Within DFT (PBEsol), the tantalum (110) surface with a quarter of its top-layer atoms replaced by zinc (remark: the added element's arrangement is assumed) is found to have a vacuum work function of 4.47 eV.
Within DFT (r2SCAN), a Co-for-Zr substitution (CoZr) in monoclinic ZrO2 (in its lowest form at each charge) (remark: the supercell may bias an open shell's anisotropy; not checked against measurements) is found to have a rate of change of the formation energy with equibiaxial tensile strain in (001), charge -2, Fermi level at the top of the valence band of -50 meV/% and a strain sensitivity of the charged-state formation energy at the VBM, q = -2, uniaxial tensile stress along [100], signed per unit tensile strain of -84 meV/%.
Within RPBE//r²SCAN+rVV10, the removal of one surface atom as AlF3(g) on bare Al(100) following fluorine adsorption, 25.1 × 10¹⁴ cm⁻² F added (1.27 nm² cell) (remark: not checked against measurements; a rebuilt layer, which a real surface needn't reach; an upper bound) is found to have a removal energy of the most easily removed site found, with surface species providing any ligands of 3.30 eV.
Within r²SCAN ΔSCF on r²SCAN+rVV10 geometries, an O atom (in C2H5O; bonded to C, and to W of the surface) of reacted Si(OEt)4 (split into C6H15O3Si (on W) and C2H5O (on W)) on bare W(110) surface (coverage 0.88 per nm²) (remark: its lab check passed, but had no case like this; other products may be lower) is found to have an O 1s core-level binding energy (CLBE, Fermi-level reference, aligned to one measured peak) of 531.04 eV.
Within HSE06-D3//r²SCAN+rVV10, AlCl3/β-Si3N4(0001) with 6.0 nm⁻² Si–H and 6.0 nm⁻² NH (coverage 0.67 per nm², intact) (remark: not checked against measurements; counts from the monomer, though the vapour can be largely dimers) is found to have a ΔE_ads (negative means binding) of -1.78 eV.
Within DFT (r2SCAN), ML SnSe (structure type: SnS) (at +4% strain along the armchair axis with the other axis held, in a form with no polar shift, on the polar form's lattice) (remark: not checked against measurements) is found to have a total energy with respect to the polar structure of 292.13 meV per 4-atom cell.
Interstitial Si (Si_{i}) in 4H-SiC in P63mc (net spin 0 μB at charge +4 and 1 μB at charge +3, in a metastable form at charge +3) was studied in DD-r²SCAN + one-dimensional multiphonon theory with HSE06 coupling (remark: one charge is never the lowest (negative U); an unsure charge correction; from an extrapolated curve; other routes probably dominate; such values missed their lab check badly, and real capture can be far faster), where its electron trapping cross-section at 300 K, direct multiphonon mechanism, trap charge +4 before capture equals 8.3e-20 cm².
Within LC-ωPBE-D3(BJ)/SMD//B3LYP-D4, the aqueous cleavage of the In-Sb bond of InCl2(H2O)-SbH2 (a cluster model of InSb) by acid hydrolysis with H3O⁺ (3 further explicit waters, etchant at 1 mol/L, hydrolysis) (remark: this method missed its lab check; the change with temperature is unreliable; the metal has fewer neighbors than in many solids, so may react far more easily than its film; the metal may hold too few waters; ωB97M-V's barriers on metals are below measured ones) is found to have a log10(k_Eyring/s⁻¹) per bond at 80 °C with 1 mol/L etchant of -2.2 and a log10(k_Eyring/s⁻¹) per bond at 160 °C with 1 mol/L etchant of -1.3.
An H atom (neighbours Ga at 1.63 Å (which has 3 O), In at 2.25 Å (4 O); nearest O at 2.75 and 2.75 Å) at an O vacancy holding one H (charge 0; as H on metal; the missing O was bonded to 2 In and 1 Ga; nearest metals In at 1.7 Å, In at 2.0 Å, Ga at 2.2 Å, Zn at 3.4 Å and Zn at 3.5 Å) in amorphous indium gallium zinc oxide with an atomic ratio of In:Ga:Zn = 1:3:2 was studied in HSE06 on r²SCAN geometries (remark: a learned potential made the glass; this form is never the stable one in HSE06), where its site-projected s spin magnetisation (PAW sphere) equals 0.035 electrons.
Within transition-state theory on r²SCAN+rVV10, the reaction [C5H7O2]* + Mo(C6H6)2 → [C5H7O2]Mo(C6H6)* + C6H6 at a full inhibitor layer of acetylacetone (enol) (bound by Hacac → C5H7O2* + ½ H2; 3.3 per nm²) on pristine Mo(110) (1.54 nm² cell, gas at 10 Pa) (remark: not checked against measurements; a structure isn't fully relaxed; from a constrained structure, not a true saddle; the separated products may be too high; the true top may be higher; with estimated vibrations) is found to have a log10 of the net rate per site in s⁻¹ at 150 °C, ignoring competing reactions of -19.4, a log10 of the net rate per site in s⁻¹ at 250 °C, ignoring competing reactions of -15.1 and a log10 of the net rate per site in s⁻¹ at 350 °C, ignoring competing reactions of -12.2.
Within ωB97M-V//ωB97X-D3(BJ), the vapor-phase ligand metathesis of NbF5 with Al(CH3)3 giving Nb(CH3)F4 and Al(CH3)2F is found to have an Eckart κ(T) for the highest transition state at T = 100 °C of 1, an Eckart κ(T) for the highest transition state at T = 200 °C of 1, an Eckart κ(T) for the highest transition state at T = 300 °C of 1 and an Eckart κ(T) for the highest transition state at T = 400 °C of 1.
the gas-phase DEA channel Cu(NH3) + e⁻ → Cu⁻ + NH3 was studied in CCSD(T)//ωB97X-D3(BJ) (remark: not checked against measurements), where its thermochemical onset at 0 K equals -0.66 eV.
An O atom (neighbours Ga at 1.84 Å (which has 4 O), In at 2.17 Å (5 O), In at 2.27 Å (4 O); 3.09 Å from the defect) at an O vacancy (charge +1; the missing O was bonded to 3 In and 1 Ga; nearest metals In at 2.0 Å, In at 2.3 Å, In at 2.5 Å, Ga at 2.7 Å and Zn at 3.5 Å) in reduced-density amorphous InGaZnO4 (ρ = 4.75 g cm⁻³) was studied in DFT (r2SCAN) (remark: not checked against measurements; a learned potential made the glass; this form is never the stable one in HSE06), where its ¹⁷O isotropic hyperfine coupling constant equals -88.0 MHz, its smallest-magnitude ¹⁷O A-tensor principal component equals -77.0 MHz, its ¹⁷O hyperfine principal value (intermediate in magnitude) equals -78.0 MHz and its oxygen-17 principal hyperfine parameter A of largest magnitude equals -109 MHz.
Within ωB97M-V//ωB97X-D3(BJ), the gas-phase dissociative ionization e⁻ + Rh(OMe)2 → Rh(OMe) + OCH3⁺ (rearranged) + 2 e⁻ (remark: not checked against measurements; unsure, as CCSD(T) disagrees) is found to have a thermochemical onset at 0 K of 10.07 eV.
the gas-phase reaction GeMe2Cl2 → GeMeCl2 + Me was studied in a collision-limit estimate on PBE0-D3(BJ) (remark: not checked against measurements), where its maximum possible log10 k∞ at 200 °C, k∞ in s⁻¹ equals -16.7, its maximum possible log10 k∞ at 300 °C, k∞ in s⁻¹ equals -10.5 and its maximum possible log10 k∞ at 400 °C, k∞ in s⁻¹ equals -6.2.
the gas-phase reaction CH3NHCCH → CHCNH + CH3 was studied in RPBE//PBE0-D3(BJ), where its molar reaction enthalpy at 298 K equals 230.2 kJ/mol.
Within transition-state theory with Eckart tunneling on ωB97M-V//ωB97X-D3(BJ), the gas-phase oxidative addition MoCp2 + CH3OH → MoH(CH3O)Cp2 (remark: this method missed its lab check on rates; needs a change of spin, so may be far slower; may be far slower at low pressure) is found to have a log10(k_∞/cm³ molecule⁻¹ s⁻¹) at 100 °C on the singlet surface of -23.4, a log10(k_∞/cm³ molecule⁻¹ s⁻¹) at 200 °C on the singlet surface of -21.8, a log10(k_∞/cm³ molecule⁻¹ s⁻¹) at 300 °C on the singlet surface of -20.6 and a log10(k_∞/cm³ molecule⁻¹ s⁻¹) at 400 °C on the singlet surface of -19.7.
Within hybrid DFT (HSE06), Hf adatom on free-standing monolayer 2H-MoTe2 (remark: the defect holds the carrier little better than the perfect sheet does; the same atoms are lower as another defect; a charge is only barely stable; such values missed their lab check) is found to have a (-/0) acceptor level above the valence band of 1.47 eV, a (-/0) acceptor level below the conduction band of 0.10 eV and a vacuum-referenced (0/-1) charge transition level of -3.74 eV.
the gas-phase dissociative ionization e⁻ + SnMe3(NCO) → SnMe3⁺ + NCO + 2 e⁻ was studied in ωB97M-V//ωB97X-D3(BJ) (remark: not checked against measurements), where its thermochemical onset at 0 K equals 10.49 eV.
Within transition-state theory on ωB97M-V//r²SCAN+rVV10, the reaction C5H7O2* + H2O → Hacac + OH* at a full inhibitor layer of acetylacetone (enol) (bound by Hacac + OH* → C5H7O2* + H2O; 3.1 per nm²) on non-crystalline Ta2O5 with 4.7 surface OH groups per square nanometer (1.27 nm² cell, gas at 10 Pa) (remark: r2SCAN+rVV10 missed its lab check on layers' densities and losses; one patch of a glass that a learned potential made; the slab has a lower form; the top comes before the co-reactant splits; with estimated vibrations) is found to have an Arrhenius E_a of the reaction from the adsorbed state at 250 °C of 0.50 eV, a log10(k/s⁻¹) from the adsorbed state at 250 °C of 7.2, a base-10 logarithm of the reverse rate coefficient in s⁻¹ at 250 °C of 9.2 and a lg of the reactive collision probability at the surface at 250 °C of -8.5.
Within RPBE//rev-vdW-DF2, the loss of one H atom from adsorbed CH2CHCHCH to the Ru(10-11) surface, leaving CH2CHCHC* and H* (remark: not checked against measurements) is found to have a reaction energy at infinite separation of the adsorbed species of -0.61 eV.
Within r²SCAN+rVV10, single Pt atom on freestanding pristine monolayer 1T-TiS2 (at the transition state for passing through) is found to have a magnitude of z relative to the sheet midplane of 0.01 Å, a net atomic charge of Pt from Bader analysis of -0.30 e, a Hirshfeld spin moment of Pt of 0.00 μ_B, a total magnetization of 0 μ_B, a minimum Pt–S separation of 2.26 Å and a minimum Pt–Ti separation of 2.38 Å.
a single layer of SnS-type SnS (at -2% strain along the armchair axis with the other axis held, uniform polarization reversal at fixed lattice) was studied in DFT (r2SCAN) (remark: not checked against measurements), where its energy barrier ΔE for ferroelectric switching equals 122.80 meV per 4-atom cell.
the reaction SiH2Cl2* → SiH2Cl* + Cl* on Ni/Si-terminated NiSi(111) was studied in optB88-vdW//rev-vdW-DF2 (remark: not checked against measurements), where its reaction energy at infinite separation of the adsorbed species equals -1.31 eV.